Q: What does r²SCAN give for V_Zr–V_Si complex in Zr2Si (I4/mcm) (remark: this method missed its lab check on diffusion in compounds; its lowest form is 2 × Si vacancy plus Si on Zr's site; uses lower magnetic states in which it wasn't relaxed)?
A: The energy of the saddle point for c-axis diffusion above the unreconstructed defect configuration is 0.91 eV.